{"compound": "Mg3PtIn", "space_group": "Pmmn", "method": "DFT-r2SCAN", "occupation n_5d per Pt atom": 9.4, "centre of gravity of the occupied Pt 5d states with respect to the Fermi energy [eV]": -3.57, "occupation n_5s per In atom": 1.5, "centre of gravity of the occupied In 5s states with respect to the Fermi energy [eV]": -6.08, "occupation n_5p per In atom": 3.3, "centre of gravity of the occupied In 5p states with respect to the Fermi energy [eV]": -2.57}
{"compound": "Sc3TiC2S2", "space_group": "P3m1", "method": "DFT-r2SCAN", "density of states at the Fermi energy [per eV per atom]": 0.31}
{"compound": "TiSbS3", "space_group": "Pnma", "method": "r2SCAN+rVV10", "G-modulus [GPa]": 26.7, "Young's modulus [GPa]": 65.5, "Poisson ratio (ν)": 0.22, "theoretical density [g cm⁻³]": 4.16, "hydrostatic bulk modulus [GPa]": 37.7, "universal anisotropy index A^U": 1.0}
{"compound": "IrPt4", "space_group": "R-3m", "method": "DFT-r2SCAN", "average interband ε₂ between 800 and 2500 nm": 74}
{"compound": "Ba3NbAs3O", "space_group": "Pnma", "method": "r2SCAN+rVV10", "mean Bader charge on barium atoms [e]": 1.40, "mean Bader charge on niobium atoms [e]": 1.64, "mean Bader charge on arsenic atoms [e]": -1.52, "mean Bader charge on oxygen atoms [e]": -1.28}
{"compound": "Mn2Co3IrAl2", "space_group": "P-4m2", "method": "DFT-r2SCAN", "density of states at the Fermi level with spin-orbit coupling [per eV per atom]": 0.42, "atomisation energy per atom including spin-orbit effects [eV atom⁻¹]": 4.70}
{"compound": "Ba2MnS4", "space_group": "Pnma", "method": "r2SCAN+rVV10", "occupation n_5p per Ba atom": 6.0, "centre of gravity of the occupied Ba 5p states with respect to the Fermi energy [eV]": -12.83, "occupation n_3d per Mn atom": 5.4, "centre of gravity of the occupied Mn 3d states with respect to the Fermi energy [eV]": -3.37, "occupation n_3p per S atom": 5.0, "centre of gravity of the occupied S 3p states with respect to the Fermi energy [eV]": -2.74}
{"compound": "Y3RhIr2Sn3", "space_group": "P-62m", "method": "DFT-r2SCAN", "first-neighbor distance r(Rh–Sn) [Å]": 2.75, "first-neighbor distance r(Ir–Sn) [Å]": 2.83, "first-neighbor distance r(Y–Ir) [Å]": 2.98}
{"compound": "BaN2Br2", "space_group": "P-3m1", "method": "r2SCAN+rVV10", "Vzz at the Ba nucleus [×10²¹ V/m²]": 4.31, "asymmetry parameter η of the Ba EFG tensor": 0.00, "magnitude of the Ba quadrupole coupling constant [MHz]": 24.6, "highest Ba NQR frequency [MHz]": 12.3, "Vzz at the N nucleus [×10²¹ V/m²]": -10.7, "asymmetry parameter η of the N EFG tensor": 0.00}
{"compound": "SrAu2(SO4)4", "space_group": "C2/m", "method": "DFT-r2SCAN", "C44 [GPa]": 23.5, "C55 [GPa]": 15.8, "C66 [GPa]": 12.6, "C15 [GPa]": 9.3, "C25 [GPa]": 10.1, "C35 [GPa]": 12.2}
{"compound": "Cs2KLiTe2", "space_group": "Ibam", "method": "r2SCAN+rVV10", "energy spacing of the two uppermost valence bands [eV]": 0.00}
{"compound": "PaTiI6", "space_group": "P-31m", "method": "r2SCAN+U+rVV10", "volume [Å^3/atom]": 41}
{"compound": "Hf2SnSb3", "space_group": "P-4m2", "method": "DFT-r2SCAN", "volume [Å^3/atom]": 24}
{"compound": "Pd2Cu2Zn3", "space_group": "C2/m", "method": "DFT-r2SCAN", "interband contribution to ε2 at 0.5 eV": 39, "interband contribution to ε2 at 0.75 eV": 15, "interband contribution to ε2 at 1 eV": 14, "interband contribution to ε2 at 1.25 eV": 14, "interband contribution to ε2 at 1.5 eV": 12, "interband contribution to ε2 at 2 eV": 9.1}
{"compound": "FeCo2AuN", "space_group": "P4/mmm", "method": "DFT-r2SCAN", "average Bader volume of Fe [Å3]": 9.4, "average Bader volume of Co [Å3]": 9.8, "average Bader volume of Au [Å3]": 19.4, "average Bader volume of N [Å3]": 8.4}
{"compound": "CaLa2Se4", "space_group": "Fd-3m", "method": "DFT-HSE06", "computed Eg [eV]": 3.0}
{"compound": "Au4Sn2Bi3", "space_group": "C2/m", "method": "r2SCAN+rVV10", "free-carrier plasma energy without interband screening [eV]": 6.99, "smallest principal value of unscreened ħω_p [eV]": 6.82, "lowest plasmon energy [eV]": 10.16, "−ε1/ε2 at 633 nm": 1.3, "solar energy absorption of an opaque layer [%]": 17, "visible light transmittance of a 10 nm film [%]": 16}
{"compound": "Ca4Pt4Ge3", "space_group": "C2/c", "method": "DFT-r2SCAN", "mean Bader charge on calcium atoms [e]": 1.40, "mean Bader charge on platinum atoms [e]": -1.32, "mean Bader charge on germanium atoms [e]": -0.11}
{"compound": "CsFeCl3·2H2O", "space_group": "Pcca", "method": "r2SCAN+U", "average spin moment ms per Fe site including the moments it induces [μB]": 4}
{"compound": "Ba5BiP2", "space_group": "I4/mcm", "method": "r2SCAN+rVV10", "μ_0M_s [T]": 0.038, "electron spin polarisation at εF [%]": 81}
{"compound": "Hf6GeSb2", "space_group": "P-62m", "method": "DFT-r2SCAN", "maximum ρλ over the transport axes [×10⁻¹⁶ Ω m²]": 50.6}
{"compound": "Tm3Co2Ge4", "space_group": "C2/m", "method": "DFT-r2SCAN", "G-modulus [GPa]": 62.3, "Young's modulus [GPa]": 156, "Poisson ratio (ν)": 0.25, "theoretical density [g cm⁻³]": 9.38, "hydrostatic bulk modulus [GPa]": 104, "universal anisotropy index A^U": 0.56}
{"compound": "ZrGe3", "space_group": "Cmcm", "method": "DFT-r2SCAN", "remark": "metallic, and in good metals electrons carry most of the heat", "Pugh ratio (K/G)": 1.50, "speed of longitudinal sound waves [km/s]": 5.39, "transverse sound velocity [km/s]": 3.21, "average sound velocity [km/s]": 3.55, "Debye temperature [K]": 401, "glass limit of κ_lat [W/m·K]": 0.94}
{"compound": "low-temperature argyrodite Li6AsS5I", "method": "DFT-r2SCAN", "C44 [GPa]": 15.2, "C55 [GPa]": 14.4, "C66 [GPa]": 15.8, "C15 [GPa]": 1.9, "C25 [GPa]": 0.2, "C35 [GPa]": 0.3}